Simulation summary

According to r²SCAN + spin-orbit coupling, Br5 Cs2 Tl1 (Pnma, No. 62) has a valence-band spin-splitting energy of 0.00 meV, a k-linear spin-splitting coefficient of the valence band of 0.00 eV Å, a conduction-band spin splitting of 0.00 meV and a coefficient α of the linear-in-k spin splitting in the conduction band of 0.00 eV Å.

According to r²SCAN + spin-orbit coupling, Br3 Cl4 Cs3 Sn2 (Immm, No. 71) has a valence-band spin-splitting energy of 0.00 meV, a k-linear spin-splitting coefficient of the valence band of 0.00 eV Å, a conduction-band spin splitting of 0.00 meV and a coefficient α of the linear-in-k spin splitting in the conduction band of 0.00 eV Å.

At the r²SCAN + spin-orbit coupling level, Ba2 Br6 K1 Rb1 (R3, No. 146) shows a valence-band spin-splitting energy of 0.00 meV and a conduction-band spin splitting of 0.00 meV.

At the r²SCAN + spin-orbit coupling level, AgZr2F11 (Ibam) shows a valence-band spin-splitting energy of 0.00 meV, a k-linear spin-splitting coefficient of the valence band of 0.00 eV Å, a conduction-band spin splitting of 0.00 meV and a coefficient α of the linear-in-k spin splitting in the conduction band of 0.00 eV Å.

According to r²SCAN + spin-orbit coupling, Ag1 Cl3 Cs1 Li1 (Cmcm, No. 63) has a valence-band spin-splitting energy of 0.00 meV, a k-linear spin-splitting coefficient of the valence band of 0.00 eV Å, a conduction-band spin splitting of 0.00 meV and a coefficient α of the linear-in-k spin splitting in the conduction band of 0.00 eV Å.

At the r²SCAN + spin-orbit coupling level, F1 H1 La2 Te2 (P-6m2, No. 187) shows a valence-band spin-splitting energy of 0.00 meV and a conduction-band spin splitting of 0.00 meV.

According to r²SCAN + spin-orbit coupling, ordered In0.5Al0.5F3 (P-31c, No. 163) has a valence-band spin-splitting energy of 0.00 meV, a k-linear spin-splitting coefficient of the valence band of 0.00 eV Å, a conduction-band spin splitting of 0.00 meV and a coefficient α of the linear-in-k spin splitting in the conduction band of 0.00 eV Å.

According to r²SCAN + spin-orbit coupling, ordered TeIBr (P1, No. 1) has a valence-band spin-splitting energy of 220 meV, a conduction-band spin splitting of 23 meV and a coefficient α of the linear-in-k spin splitting in the conduction band of 0.54 eV Å.